DFT results

transition-state theory on rev-vdW-DF2//r2SCAN+rVV10 predicts that the reaction Mo(CO)6 → Mo(CO)5* + CO at a full inhibitor layer of acetic acid (bound by AcOH + OH* → C2H3O2* + H2O; 3.4 per nm²) on amorphous SiO2 with 4.1 OH/nm² (1.45 nm² surface unit cell, gas-phase pressure of 10 Pa) (remark: not checked against measurements; one patch of a glass that a learned potential made; the slab has a lower form; with estimated vibrations) has a base-10 logarithm of the per-site net rate in s⁻¹ at 150 °C, assuming no competing reactions of -12.4, a base-10 logarithm of the per-site net rate in s⁻¹ at 250 °C, assuming no competing reactions of -10.1 and a base-10 logarithm of the per-site net rate in s⁻¹ at 350 °C, assuming no competing reactions of -8.4. transition-state theory on ωB97M-V//r2SCAN+rVV10 predicts that the reaction O-H* + Hf(NMe2)4 → O-Hf(NMe2)3* + HNMe2 (Hf(NMe2)4 = tetrakis(dimethylamido)hafnium) at a full inhibitor layer of butylphosphonic acid (bound by BuPO3H2 + OH* → PC4H10O3* + H2O; 3.3 per nm²), less one molecule per cell, on amorphous HfO2 with 6.7 OH/nm² (1.19 nm² surface unit cell, gas-phase pressure of 10 Pa) (remark: not checked against measurements; one patch of a glass that a learned potential made; other bonds change too; with estimated vibrations) has a base-10 logarithm of the per-site net rate in s⁻¹ at 150 °C, assuming no competing reactions of 4.1, a base-10 logarithm of the per-site net rate in s⁻¹ at 250 °C, assuming no competing reactions of 3.5 and a base-10 logarithm of the per-site net rate in s⁻¹ at 350 °C, assuming no competing reactions of 2.0.